First-principles data

[DFT-r2SCAN] diffusion of the interstitial Cu along the Σ3 (111)[1-10] symmetric tilt grain boundary in rock-salt TiN (remark: not checked against measurements): E_segr vs the same defect in bulk TiN (<0 = bound) = -0.15 eV